Calculated properties

compound	case	theory	remark	IP (bulk VBM, P⁺ surface) [eV]	IP (bulk VBM, P⁻ surface) [eV]
unsupported 8-cation-layer (101) slab cleaved from ferroelectric o-ZrO2 (Pca21)	polar axis [001], adsorbates: F⁻ (positive face) and H⁺ (negative face), 1 each per 37 Å²	one-shot HSE06 on r2SCAN+rVV10 orbitals and geometries	this method missed its lab check; sensitive to the arrangement of H; the k-mesh can miss a band edge	7.60	6.94